Simulation summary

r²SCAN gives one hydrogen atom introduced into the amorphous Ti$_{47}$N$_{33}$O$_{20}$ structure (one cell, ground-state site, nearby Ti at 2.00, 2.00, 2.02 and 2.40 Å) (remark: a learned potential made the glass) a Bader charge on H of -0.69 e, an approximate partial atomic volume of hydrogen of 0.6 Å^3 and a maximum atomic displacement in the host (occurring for Ti) of 0.12 Å.
r²SCAN predicts that H migration by the interstitial mechanism in Ti3SiC2 (space group P63/mmc) (at the highest saddle for diffusion in three dimensions, H next to 1 C) has a Bader charge on H of -0.22 e and a Bader atomic volume of hydrogen of 2.7 Å^3.